First-principles data

α-cristobalite SiO2(101) with 4.9 single silanols per nm², band of the Si-O stretch of OH bonded to Si (mixed with the bend of OH bonded to Si; one mode per cell) at the reacting site after the step Hf-O-H* + SiH3(NiPr2) → Hf-O-SiH3* + HNiPr2 (earlier: HfCl4 binds at O-H and loses Cl as HCl, then H2O replaces the grafted group's Cl with OH, releasing HCl (three times)), 1.6 nm² cell; rev-vdW-DF2 (remark: the product may have lower forms); mean internuclear distance r of the bonds taking part in the stretch 1.629 angstrom
Si(001)-(2×1) surface terminated with hydrogen except at the reaction site, band of the symmetric Si-H stretch of SiH3 bonded to Ge (2 modes per cell) at the reacting site after the step Si2H6(g) → SiH3* + SiH3* (at neighbouring atoms of two dimers in one row (bare Ge and bare Ge)), 2.4 nm² cell; PBEsol (remark: the product may have lower forms); mean internuclear distance r of the bonds taking part in the stretch 1.500 angstrom